First-principles data

| compound | space group | system | method | formation energy from the elements [eV atom⁻¹] | measured |
|---|---|---|---|---|---|
| Al2GaNi3 | P4/mmm | - | DFT-r2SCAN | -0.57 | - |
| Na2ReCl6 | P-31m | - | r²SCAN+rVV10 | -1.48 | - |
| Mg3BN3 (magnesium boron nitride) | P63/m | - | DFT-r2SCAN | -1.01 | - |
| Tl4KO2I | P21/m | - | r²SCAN+rVV10 | -0.85 | - |
| CoCaGe | Pnma | - | DFT-r2SCAN | -0.34 | - |
| LiF (lithium fluoride) | Pm-3n | - | DFT-HSE06 | -3.04 | LiF (rock-salt, Fm-3m): formation enthalpy = -146.3 kcal/mol |
| NiLa2BaO5 | P4/mbm | - | DFT-PBE | -2.69 | - |
| Fe2Ni3O6 | C2/m | - | r²SCAN+U | -1.39 | - |
| Mo2RbF7 | Fm-3m | - | r²SCAN+U | -2.58 | - |
| ZrMn5Si8O24 | P4/nbm | - | r²SCAN+U+rVV10 | -2.85 | - |
| LaCo5P3 | Cmcm | - | DFT-r2SCAN | -0.72 | - |
| TiZnLi2O4 | P21 | - | DFT-PBEsol | -2.36 | - |
| CoF3 (cobalt(III) fluoride) | C2/c | - | DFT-HSE06 | -2.25 | CoF3 (R-3c): formation enthalpy = -811 kJ/mol (298 K) |
| TiK4S4 | P-421c | NM calculation | DFT-PBE | -1.33 | - |
| FeMn2Cl6 | C2/m | - | r²SCAN+U+rVV10 | -1.50 | - |
| CoMgLa2O6 | C2 | - | r²SCAN+U | -2.70 | - |